First-principles data

the reaction Ru(CH2CHCHCH2)(PhEt)* → Ru(CH2CHCHCH2)* + PhEt* on Ru(0001) precovered with 7.5 NH per nm² (1.59 nm² cell, PhEt: ethylbenzene) was studied in rev-vdW-DF2 (remark: the saddle is mainly another motion than the bond's breaking), where its dTS(Ru-C), breaking bond equals 2.63 angstrom, its modulus of the imaginary harmonic frequency of the transition structure on a rigid slab equals 91 cm^-1, its net QTAIM charge on the adsorbate in the transition state equals -0.59 e and its zero-point energy correction to the forward activation energy equals -0.06 eV.